First-principles data

crystal, system, functional, remark, ¹⁷O NMR quadrupolar coupling parameter C_Q [MHz], quadrupole asymmetry parameter η
amorphous InGaZnO4, "O atom (bonded to 2 In and 1 Zn; 3.71 Å from the defect) at an O vacancy holding one H (charge +1; as H on metal; the missing O was bonded to 2 In and 1 Zn; nearest metals In at 2.0 Å, In at 2.2 Å, Zn at 2.6 Å, Ga at 3.4 Å and Ga at 3.6 Å)", r2SCAN, such values missed their lab check; a learned potential made the glass; includes a lasting rearrangement of the glass, 5.00, 0.38